Simulation summary

Crystal & Symmetry & Functional & Remark & Result \\
\hline
CoFe(PO$_4$)$_2$ & P1, #1 & r2SCAN+U & - & heat of formation -2.01 eV atom⁻¹ \\
FeNi$_9$Sb$_2$ & P4/mmm, #123 & r²SCAN & - & net magnetization 0.00 μB/atom \\
Fr2KSmF6 & Fm-3m & r2SCAN shifted to the HSE06 gap & - & absorption threshold for vertical transitions at α = 10 μm⁻¹ 9.16 eV; linear absorption coefficient (direct transitions, 589 nm) 0.00 per μm; η$_{max}$ of an ideal 0.5 μm thick solar cell (direct transitions only) 0.0 % \\
Hf$_2$MnCo & Fm$\bar{3}$m, #225 & r²SCAN & - & DOS at the Fermi level (SOC included) 0.34 per eV per atom; cohesive energy including spin-orbit coupling 5.18 eV atom⁻¹ \\
C$_{22}$H$_{28}$N$_4$O$_6$ & P$\bar{1}$, #2 & r2SCAN+rVV10 & - & heat of formation -0.30 eV atom⁻¹ \\
C12H20ClN5 & P-1 & HSE & - & calculated band gap E$_g$ 4.93 eV \\
MgPdSn & P$\bar{6}$2m, #189 & r²SCAN & - & unscreened free-electron (Drude) plasma energy 5.06 eV; minimum unscreened ħω_p over polarizations 4.69 eV; lowest bulk plasmon energy 13.66 eV; plasmonic figure of merit −ε′/ε″ at 633 nm 0.33; solar absorptance of an opaque sample 35 %; luminous transmittance of a 10 nm thick film 27 % \\
C13H15N3O2S & P-1 & r2SCAN+rVV10 & - & heat of formation -0.16 eV atom⁻¹ \\
Fe$_4$CoPt$_3$ & I4/mmm, #139 & r²SCAN & - & unscreened free-electron (Drude) plasma energy 5.98 eV; minimum unscreened ħω_p over polarizations 5.65 eV; solar absorptance of an opaque sample 37 %; luminous transmittance of a 10 nm thick film 17 %; width of the hyperbolic frequency range 0.00 eV; ⟨ε$_2$^inter⟩ (800–2500 nm) 26 \\
YPdPtAl & P-6m2 & r²SCAN & - & absorptive part of the interband relative permittivity at 0.5 eV 97; absorptive part of the interband relative permittivity at 0.75 eV 52; absorptive part of the interband relative permittivity at 1 eV 31; absorptive part of the interband relative permittivity at 1.25 eV 19; absorptive part of the interband relative permittivity at 1.5 eV 14; absorptive part of the interband relative permittivity at 2 eV 8.0 \\
triclinic bikitaite (Li$_2$Al$_2$Si$_4$O$_{11}$(OH)$_2$·H$_2$O) & - & r²SCAN & - & linear pressure coefficient of E$_g$ 105 meV/GPa; calculated change in band gap per unit volumetric strain -5.12 eV; calculated volume deformation potential of the minimum direct band gap -5.12 eV; B 48.6 GPa \\
MgCo$_2$SbO$_6$ & R3, #146 & r2SCAN+U & - & E above hull 33 meV per atom; crystallographic density D$_x$ 5.79 g/cm^3; spin-orbit-corrected formation energy per atom -1.780 eV atom⁻¹ \\
BaMnO4 & P212121 & r2SCAN+U & - & V$_{zz}$(Ba) 8.98 ×10²¹ V/m²; EFG asymmetry (Ba) 0.55; Ba quadrupolar coupling constant C$_Q$ (absolute value) 51.3 MHz; highest NQR transition frequency for Ba 26.9 MHz; V$_{zz}$(Mn) 8.78 ×10²¹ V/m²; EFG asymmetry (Mn) 0.30 \\
RbOsF$_8$ & P4/nmm, #129 & r²SCAN & - & V/N 14.2 Å³ per atom \\
orthorhombic Na$_2$Fe(PO$_4$)F & - & r2SCAN+U & - & J$_s$ 0.44 T \\
ZrTi2PtN & P4/mmm & r²SCAN & - & J$_s$ 0.025 T; DOS spin polarization at E$_F$ 14 % \\
ScZrS & P4/nmm, #129 & r²SCAN & - & density of states at the Fermi level 0.79 per eV per atom \\
Ca$_2$FeRhSn$_4$ & Amm2, #38 & r²SCAN & metallic, and in good metals electrons carry most of the heat & bulk/shear modulus ratio 1.97; longitudinal sound velocity 4.07 km s⁻¹; shear-wave speed c$_s$ 2.24 km s⁻¹; mean sound velocity v$_m$ 2.50 km s⁻¹; characteristic Debye temperature Θ 264 K; κ$_{min}$ 0.60 W/(m K) \\
LaBiO$_3$ & P2$_1$/c, #14 & HSE & - & calculated band gap E$_g$ 2.93 eV \\
Rb$_4$Ag$_2$BiSb & Amm2, #38 & r2SCAN+rVV10 & - & mean net atomic charge of Rb from Bader analysis 0.72 e; mean net atomic charge of Ag from Bader analysis -0.35 e; mean net atomic charge of Bi from Bader analysis -1.08 e; mean net atomic charge of Sb from Bader analysis -1.10 e \\
La2Te2S & Ibam & r2SCAN+rVV10 shifted to the HSE06 gap & - & calculated absorption onset relative to the band gap 1.24 eV; absorption threshold for vertical transitions at α = 10 μm⁻¹ 2.88 eV; linear absorption coefficient (direct transitions, 589 nm) 2.9 per μm; η$_{max}$ of an ideal 0.5 μm thick solar cell (direct transitions only) 6.8 % \\
Ba2Mg2GeSi & P-6m2 & r²SCAN & - & bulk/shear modulus ratio 1.27; longitudinal sound velocity 4.43 km s⁻¹; shear-wave speed c$_s$ 2.75 km s⁻¹; mean sound velocity v$_m$ 3.03 km s⁻¹; characteristic Debye temperature Θ 288 K; κ$_{min}$ 0.56 W/(m K) \\
Sr$_2$Au$_3$Zn$_5$ & Ibam, #72 & r²SCAN & - & color coordinate L* 88; CIELAB a* (+ red, − green) 1; CIE b* 0.00; chroma C* 1 \\
NiRu$_2$Ir$_3$ & C2/m, #12 & r²SCAN & - & Ru quadrupolar coupling constant C$_Q$ (absolute value) 36.7 MHz; highest NQR transition frequency for Ru 10.8 MHz \\
In4AlS6 & Cc & r2SCAN+rVV10 & - & C44 16.2 GPa; C55 12.4 GPa; C66 14.0 GPa; C15 -5.7 GPa; C25 -0.9 GPa; C35 -0.3 GPa \\
Cr$_3$Ni & Pm$\bar{3}$n, #223 & r²SCAN & - & unscreened free-electron (Drude) plasma energy 2.23 eV; lowest bulk plasmon energy 11.14 eV; solar absorptance of an opaque sample 41 %; luminous transmittance of a 10 nm thick film 14 %; ⟨ε$_2$^inter⟩ (800–2500 nm) 44 \\
Rb$_4$CaCl$_6$ & R$\bar{3}$c, #167 & r2SCAN+rVV10 shifted to the HSE06 gap & - & long-wavelength index of refraction 1.59; high-frequency dielectric constant ε$_∞$ 2.53; index of refraction n for 589 nm light 1.61; double refraction at long wavelengths 0.007; birefringence at a wavelength of 589 nm 0.008; Abbe number (ν$_d$) 50 \\
CaPbInCl$_5$ & C2/c, #15 & r2SCAN+rVV10 & - & mean net atomic charge of Ca from Bader analysis 1.60 e; mean net atomic charge of Pb from Bader analysis 1.31 e; mean net atomic charge of In from Bader analysis 0.82 e; mean net atomic charge of Cl from Bader analysis -0.75 e \\
TbFe6Ga6 & No. 71 & r²SCAN & - & net magnetisation without the 4f contribution 13.11 μB per formula unit; magnetization excluding 4f moments 0.83 T; P(E$_F$) in % without 4f magnetic moments 45 \\
La$_2$Cu$_3$SnGe$_4$ & P$\bar{4}$m2, #115 & r²SCAN & - & absorptive part of the interband relative permittivity at 3 eV 16; absorptive part of the interband relative permittivity at 5 eV 9.3 \\
C$_{26}$H$_{36}$Br$_2$N$_4$O$_6$ & P$\bar{1}$, #2 & r2SCAN+rVV10 & - & d$_{NN}$(C–Br) 1.89 Å \\
MgZr$_6$Bi$_2$ & P$\bar{6}$2m, #189 & r²SCAN & - & absorptive part of the interband relative permittivity at 3 eV 12; absorptive part of the interband relative permittivity at 5 eV 9.0 \\